With r²SCAN+rVV10, we obtain for polar orthorhombic HfO$_{2}$ (space group 29) with cation-site Er at 6.25% and compensating O vacancies on 1.56% of the O sublattice ((111) film at -2% biaxial strain, one quasi-random Hf30Er2O63 cell, uniform polarization reversal with the polar and spacer layers swapping roles) (remark: not checked against measurements) a switching barrier of 60.5 meV per formula unit, an energy of the reversed state relative to the start, with the dopants left in place of 16.4 meV per formula unit, a spontaneous polarization (half the charge switched along c) of 53.5 μC/cm² and a spontaneous polarization (normal to the film) of 31.9 μC/cm².
With r²SCAN+rVV10, we obtain for polar orthorhombic HfO$_{2}$ (space group 29) with cation-site Ca at 6.25% and compensating O vacancies on 3.12% of the O sublattice ((111) film at 0% biaxial strain, one quasi-random Hf30Ca2O62 cell, uniform polarization reversal with oxygen crossing the cation planes, through Pbcm) (remark: not checked against measurements) a switching barrier of 157.1 meV per formula unit, an energy of the reversed state relative to the start, with the dopants left in place of 0.0 meV per formula unit, a spontaneous polarization (half the charge switched along c) of 64.8 μC/cm² and a spontaneous polarization (normal to the film) of 37.6 μC/cm².
With r2SCAN, we obtain for polar orthorhombic (Pca21) Hf$_{0.5}$Zr$_{0.5}$O$_{2}$ with Sn on 6.25% of the cation sites ((001) film at 0% biaxial strain, one quasi-random Hf15Zr15Sn2O64 cell, uniform polarization reversal with the polar and spacer layers swapping roles) (remark: not checked against measurements) a switching barrier of 58.1 meV per formula unit, an energy of the reversed state relative to the start, with the dopants left in place of 0.1 meV per formula unit and a spontaneous polarization (half the charge switched along c) of 49.4 μC/cm².
With r²SCAN+rVV10, we obtain for polar orthorhombic ZrO$_{2}$ (space group 29) with cation-site Mg at 6.25% and compensating O vacancies on 3.12% of the O sublattice ((001) film at +2% biaxial strain, one quasi-random Zr30Mg2O62 cell, uniform polarization reversal with oxygen crossing the cation planes, through Pbcm) (remark: not checked against measurements; includes an atom's hop to another site) a switching barrier of 159.1 meV per formula unit, an energy of the reversed state relative to the start, with the dopants left in place of 20.8 meV per formula unit and a spontaneous polarization (half the charge switched along c) of 73.3 μC/cm².
Calculations on polar orthorhombic ZrO$_{2}$ (space group 29) with cation-site Zn at 3.12% and compensating O vacancies on 1.56% of the O sublattice ((111) film at -2% biaxial strain, one quasi-random Zr31ZnO63 cell, uniform polarization reversal with oxygen crossing the cation planes, through Pbcm) with r2SCAN (remark: not checked against measurements) yield a switching barrier of 120.5 meV per formula unit, an energy of the reversed state relative to the start, with the dopants left in place of 0.3 meV per formula unit and a spontaneous polarization (half the charge switched along c) of 65.3 μC/cm².
With LDA, we obtain for polar orthorhombic Hf$_{0.25}$Zr$_{0.75}$O$_{2}$ (space group 29) with cation-site Mg at 6.25% and compensating O vacancies on 3.12% of the O sublattice (stress-free, one quasi-random Zr23Hf7Mg2O62 cell, lowest unconstrained path found for polarization reversal in 32 formula units) (remark: not checked against measurements) a switching barrier of 13.8 meV per formula unit.
Calculations on polar o-ZrO$_{2}$ co-doped on the cation sublattice with Ca (6.25%) and W (6.25%) (stress-free, one quasi-random Zr28Ca2W2O64 cell, uniform polarization reversal through the tetragonal structure) with HSE06 on r²SCAN+rVV10 geometries (remark: not checked against measurements) yield a switching barrier of 17.0 meV per formula unit.
Calculations on polar o-Hf$_{0.5}$Zr$_{0.5}$O$_{2}$ co-doped on the cation sublattice with Y (6.25%) and W (3.12%) (stress-free, one quasi-random Zr15Hf14Y2WO64 cell, uniform polarization reversal with oxygen crossing the cation planes, through Pbcm) with HSE06 on r²SCAN+rVV10 geometries (remark: not checked against measurements) yield a switching barrier of 178.9 meV per formula unit.
Calculations on polar orthorhombic Hf$_{0.75}$Zr$_{0.25}$O$_{2}$ (space group 29) with cation-site Sc at 12.5% and compensating O vacancies on 3.12% of the O sublattice (stress-free, one quasi-random Hf21Zr7Sc4O62 cell, uniform polarization reversal with oxygen crossing the cation planes, through Pbcm) with PBEsol (remark: not checked against measurements) yield a switching barrier of 182.3 meV per formula unit, an energy of the reversed state relative to the start, with the dopants left in place of 14.3 meV per formula unit and a spontaneous polarization (half the charge switched along c) of 72.6 μC/cm².
Calculations on polar orthorhombic (Pca21) ZrO2 ((011) film at -3% biaxial strain, uniform polarization reversal through the tetragonal structure) with LDA (remark: not checked against measurements) yield a switching barrier of 24.2 meV per formula unit and a spontaneous polarization (half the charge switched along c) of 60.8 μC/cm².
With PBEsol, we obtain for polar orthorhombic Hf$_{0.5}$Zr$_{0.5}$O$_{2}$ (space group 29) with cation-site Sr at 6.25% and compensating O vacancies on 3.12% of the O sublattice ((111) film at -2% biaxial strain, one quasi-random Hf15Zr15Sr2O62 cell, uniform polarization reversal with the polar and spacer layers swapping roles) (remark: not checked against measurements) a switching barrier of 66.8 meV per formula unit, an energy of the reversed state relative to the start, with the dopants left in place of 64.8 meV per formula unit and a spontaneous polarization (half the charge switched along c) of 46.4 μC/cm².
Calculations on wurtzite AlN with Zr on 6.25% of the cation sites and compensating vacancies on 2.08% of the cation sites ((0001) film at -3% biaxial strain, one quasi-random Al44Zr3N48 cell, uniform polarization reversal through the layered hexagonal structure) with HSE06 on r²SCAN+rVV10 geometries (remark: not checked against measurements) yield a switching barrier of 544.6 meV per formula unit.
With r2SCAN, we obtain for polar orthorhombic (Pca21) ZrO2 with Eu on 6.25% of the cation sites and compensating vacancies on 1.56% of the O sites (stress-free, one quasi-random Zr30Eu2O63 cell, uniform polarization reversal with the polar and spacer layers swapping roles) (remark: not checked against measurements) a switching barrier of 20.1 meV per formula unit, an energy of the reversed state relative to the start, with the dopants left in place of 4.8 meV per formula unit and a spontaneous polarization (half the charge switched along c) of 45.5 μC/cm².
Calculations on polar o-ZrO$_{2}$ co-doped on the cation sublattice with Sr (6.25%) and Mo (6.25%) (stress-free, one quasi-random Zr28Sr2Mo2O64 cell, uniform polarization reversal with the polar and spacer layers swapping roles) with PBEsol (remark: not checked against measurements) yield a switching barrier of 16.8 meV per formula unit, an energy of the reversed state relative to the start, with the dopants left in place of -5.2 meV per formula unit and a spontaneous polarization (half the charge switched along c) of 51.9 μC/cm².
Calculations on polar orthorhombic (Pca21) Hf0.75Zr0.25O2 with Mg on 3.12% of the cation sites and compensating vacancies on 1.56% of the O sites (stress-free, one quasi-random Hf23Zr8MgO63 cell, lowest unconstrained path found for polarization reversal in 32 formula units) with r²SCAN+rVV10 (remark: not checked against measurements) yield a switching barrier of 52.2 meV per formula unit.
Calculations on ZnO (wurtzite), Hf content 4.17% of cation sites, compensating cation vacancies 4.17% of cation sites (stress-free, one quasi-random Zn44Hf2O48 cell, lowest unconstrained path found for polarization reversal in 48 formula units) with HSE06 on r²SCAN+rVV10 geometries (remark: not checked against measurements) yield a switching barrier of 80.7 meV per formula unit.
Calculations on Mg-Hf co-doped wurtzite AlN with 16.7% Mg and 16.7% Hf on the cation sites ((0001) film at 0% biaxial strain, one quasi-random Al32Mg8Hf8N48 cell, uniform polarization reversal through the layered hexagonal structure) with HSE06 on r²SCAN+rVV10 geometries (remark: not checked against measurements) yield a switching barrier of 257.6 meV per formula unit.
Calculations on polar orthorhombic (Pca21) ZrO2 with Nd on 6.25% of the cation sites and compensating vacancies on 1.56% of the O sites ((001) film at -2% biaxial strain, one quasi-random Zr30Nd2O63 cell, uniform polarization reversal through the tetragonal structure) with r2SCAN (remark: not checked against measurements) yield a switching barrier of 42.3 meV per formula unit, an energy of the reversed state relative to the start, with the dopants left in place of 33.2 meV per formula unit and a spontaneous polarization (half the charge switched along c) of 50.4 μC/cm².
Calculations on Zn-Si co-doped wurtzite GaN with 8.33% Zn and 8.33% Si on the cation sites ((0001) film at +2% biaxial strain, one quasi-random Ga40Zn4Si4N48 cell, lowest unconstrained path found for polarization reversal in 48 formula units) with r²SCAN+rVV10 (remark: not checked against measurements) yield a switching barrier of 99.6 meV per formula unit.
With r2SCAN, we obtain for wurtzite-type ZnO with cadmium substituted on 25% of the cation sites ((0001) film at -1% biaxial strain, one quasi-random Zn36Cd12O48 cell, uniform polarization reversal through the layered hexagonal structure) (remark: not checked against measurements) a switching barrier of 269.8 meV per formula unit, an energy of the reversed state relative to the start, with the dopants left in place of 0.9 meV per formula unit and a spontaneous polarization (half the charge switched along c) of 83.1 μC/cm².
Calculations on polar orthorhombic HfO$_{2}$ (space group 29) with cation-site Gd at 6.25% and compensating O vacancies on 1.56% of the O sublattice ((001) film at -3% biaxial strain, one quasi-random Hf30Gd2O63 cell, lowest unconstrained path found for polarization reversal in 32 formula units) with LDA (remark: not checked against measurements; the path passes a structure below both polar states) yield a switching barrier of 26.2 meV per formula unit.
With PBEsol, we obtain for Be-Hf co-doped wurtzite GaN with 8.33% Be and 8.33% Hf on the cation sites (stress-free, one quasi-random Ga40Be4Hf4N48 cell, lowest unconstrained path found for polarization reversal in 48 formula units) (remark: not checked against measurements) a switching barrier of 95.7 meV per formula unit.
Calculations on wurtzite-type ZnO with cadmium substituted on 8.33% of the cation sites ((0001) film at -1% biaxial strain, one quasi-random Zn44Cd4O48 cell, uniform polarization reversal through the layered hexagonal structure) with PBEsol (remark: not checked against measurements) yield a switching barrier of 287.3 meV per formula unit, an energy of the reversed state relative to the start, with the dopants left in place of 0.0 meV per formula unit and a spontaneous polarization (half the charge switched along c) of 87.9 μC/cm².
With r2SCAN, we obtain for HfO$_{2}$:(Al,H) in the polar Pca2₁ phase, 3.12% cation-site Al and 1.56% anion-site H (stress-free, one quasi-random Hf31AlO63H cell, uniform polarization reversal with the polar and spacer layers swapping roles) (remark: not checked against measurements; another path to the same state is lower) a switching barrier of 67.1 meV per formula unit.